Simulation summary

Formula & Space group & Case & Method & Remark & Surface energy per unit area [J/m²] \\
\hline
(100) YNi$_4$Sb$_2$ surface & No. 136 & 11.1 Å thick film & DFT-HSE06 & doubtful: it includes the strain energy of another functional's geometry & 1.22 \\
(11$\bar{2}$0) Sc$_6$BiO$_{12}$ surface & No. 148 & 9.4 Å thick film & MACE-MPA-0 (machine-learned potential) & - & 0.99 \\
(101) Z-phase TaCrN surface & - & 11.1 Å thick film & DFT-PBEsol & - & 3.82 \\
Al2S3 & C2/m & (100) surface, 22.3 Å film & DFT-r2SCAN & - & 0.23 \\
(110) Pt$_4$Cu surface & No. 87 & 12.9 Å thick film & DFT-HSE06 & doubtful: it includes the strain energy of another functional's geometry & 2.29 \\
(10$\bar{1}$0) SrIn$_5$ surface & No. 191 & 9.0 Å thick film & TM & doubtful: it includes the strain energy of another functional's geometry & 0.75 \\
(001) Nb$_3$Ru surface & No. 63 & 9.0 Å thick film & DFT-PBEsol & - & 2.65 \\
(10$\bar{1}$0) IrRhPd surface & No. 164 & 7.0 Å thick film & PET-OMAD-S (machine-learned potential) & - & 2.37 \\
Pt4Pd4Zn & I4/mmm & (110) surface, 17.4 Å film & DFT-r2SCAN & - & 1.77 \\
(001) Co$_8$Cu surface & No. 139 & 5.2 Å thick film & DFT-HSE06 & doubtful: it includes the strain energy of another functional's geometry & 1.63 \\
(010) Zr$_2$Ta$_3$Si$_4$ surface & No. 14 & 6.8 Å thick film & DFT-HSE06 & doubtful: it includes the strain energy of another functional's geometry & 2.76 \\
VRuCoGa & P4mm & (110) surface, 8.4 Å film & PET-OMat-S (machine-learned potential) & - & 1.79 \\